DFT results

Formula & Symmetry & Case & Method & Result \\
\hline
NpCoSb2 & P4/nmm & - & r2SCAN meta-GGA & formation energy per atom -0.53 eV per atom \\
Ta3BeB5 & R32 & - & r2SCAN meta-GGA & net spin moment 0.00 Bohr magnetons per atom \\
Zn impurity in AlN & - & - & HSE06 level and multiphonon plus radiative capture, with detailed balance & T_peak (DLTS) 406 K \\
Mg3Ga8TeO18 & P3 & - & r2SCAN meta-GGA & density 5.82 g/cm^3; atomisation energy per atom 4.83 eV per atom \\
Rh2(trans-O₂C–CH=CH–CO₂)₂(tetrazine) & - & - & PBE-D4 & binding energy Eb of adsorbed CF4 23.0 kJ mol⁻¹; binding energy Eb of adsorbed NF3 19.1 kJ mol⁻¹; largest pore cavity diameter d_LCD 6.98 Å; limiting pore aperture 5.4 Å \\
CuAu-ordered GaAlAs2 & P-4m2 & - & HSE06+D3 & formation energy per atom -0.48 eV per atom \\
Pt4TlAs4P2 & Cc & (001) surface & r2SCAN meta-GGA & adsorption energy E_ads of C at the r2SCAN level 3.56 eV; E_ads of CH3 (r2SCAN) -0.17 eV; ΔE(C*) − ΔE(CH3*) computed with r2SCAN 3.72 eV \\
Pu2Ni2Sn & P4/mbm & - & r2SCAN meta-GGA & average volume per atom 19.8 Å3/atom \\
Si: the Si(001) surface with 1 C and 2 O added, structure 7afa3c & - & - & r2SCAN meta-GGA & net change in energy since the start -1.77 eV \\
wolframite indium orthotantalate & - & - & r2SCAN meta-GGA & density 8.23 g/cm^3; energy relative to competing phases -58 meV per atom; atomisation energy per atom 6.25 eV per atom \\
Na2TiTeO6 & R3 & - & HSE06 hybrid DFT & calculated Eg 4.43 eV \\
Ag3NbS4 & P-43m & - & r2SCAN meta-GGA & calculated min. direct gap 1.41 eV \\